DFT results

Cd3TeS2 in Cmc2_1, under uniaxial strain of +3.6% in the [100] direction by r²SCAN → lattice constant a 13.44 Å, lattice constant b 7.322 Å, lattice constant c 6.979 Å, density 5.117 g/cm³, mean distance to the nearest neighbour 2.608 Å, shortest distance from Te to its first shell of neighbours 2.832 Å
ordered Ga0.5Al0.5Sb in R3m, ε_biax = +2% in the (0001) plane by LDA → energy relative to the unstrained cell 8.429 meV/atom, mean in-plane stress, positive in tension 2.300 GPa
ordered Ge0.5Si0.5O2 in P2_1 by HSE06@PBE → computed band gap 6.1 eV
2H delafossite cuprous aluminate, ε_biax = -1.2% in the (0001) plane by rigid-ion Morse (force field) → lowest optical phonon at the zone centre (negative if imaginary) -86.42 cm⁻¹